Calculated properties

We ran AM05 on fluorite-type lutetium dihydride and found that its electronic density of states near the Fermi level (within about 0.2 eV) is 0.191 states/eV per atom and its mean magnitude of the group velocity on the Fermi surface is 7.239 10⁵ m/s.